## Sr$_{3}$AlHO$_{4}$ in I4/mcm
r2SCAN results
r.m.s. amplitude of thermal vibration of Sr along the c-axis at T = 298 K: 0.082 Å
298 K rms displacement ⟨u_⊥c²⟩^(1/2) of strontium atoms: 0.085 Å
r.m.s. amplitude of thermal vibration of Al along the c-axis at T = 298 K: 0.058 Å
298 K rms displacement ⟨u_⊥c²⟩^(1/2) of aluminum atoms: 0.071 Å
r.m.s. amplitude of thermal vibration of O along the c-axis at T = 298 K: 0.082 Å
298 K rms displacement ⟨u_⊥c²⟩^(1/2) of oxygen atoms: 0.106 Å

## CuSi$_{2}$P$_{3}$ in Cc, holes
HSE06+SOC results
Seebeck coefficient at room temperature and a carrier concentration of 1e+18 cm⁻³: 547 uV/K
Seebeck coefficient at room temperature and a carrier concentration of 1e+19 cm⁻³: 350 uV/K
Seebeck coefficient at room temperature and a carrier concentration of 1e+20 cm⁻³: 164 uV/K
Seebeck coefficient at room temperature and a carrier concentration of 1e+21 cm⁻³: 27 uV/K

## cubic perovskite SrMnO$_{3}$
r2SCAN+U results
mean on-site force constant Φ$_{ii}$ of Sr: 127 N/m
mean on-site force constant Φ$_{ii}$ of Mn: 353 N/m
mean on-site force constant Φ$_{ii}$ of O: 175 N/m

## Co$_{3}$InSnS$_{2}$ in R-3m
r2SCAN results
frequency of the highest polar LO mode: 407 1/cm

## c-BAs, T = 300 K
r2SCAN results
median MFP of heat-carrying phonons: 1300 nm
median group velocity of heat-carrying phonons: 3.6 km/s
median phonon lifetime (heat-carrying modes): 260 ps

## K$_{2}$Hg$_{3}$Ge$_{2}$S$_{8}$ in C2
r2SCAN and r2SCAN+rVV10 results
remark: signs depend on the cell's orientation
lattice-mediated part of the Pockels coefficient r$_{61}$: 5.75 pm/V
lattice-mediated part of the Pockels coefficient r$_{12}$: 3.27 pm/V
lattice-mediated part of the Pockels coefficient r$_{43}$: -1.64 pm/V
lattice-mediated part of the Pockels coefficient r$_{63}$: 0.98 pm/V
lattice-mediated part of the Pockels coefficient r$_{41}$: 0.74 pm/V
lattice-mediated part of the Pockels coefficient r$_{52}$: 0.65 pm/V

## MgCdSn$_{2}$As$_{4}$ in I-4
r2SCAN+rVV10 results
rms atomic displacement of magnesium per Cartesian direction at 0 K: 0.061 Å
rms atomic displacement of cadmium per Cartesian direction at 0 K: 0.047 Å
rms atomic displacement of tin per Cartesian direction at 0 K: 0.040 Å
rms atomic displacement of arsenic per Cartesian direction at 0 K: 0.044 Å

## Cu$_{2}$ZnGeTeS$_{3}$ in Cm
r2SCAN results
mean on-site force constant Φ$_{ii}$ of Cu: 65 N/m
mean on-site force constant Φ$_{ii}$ of Zn: 91 N/m
mean on-site force constant Φ$_{ii}$ of Ge: 200 N/m
mean on-site force constant Φ$_{ii}$ of Te: 149 N/m
mean on-site force constant Φ$_{ii}$ of S: 143 N/m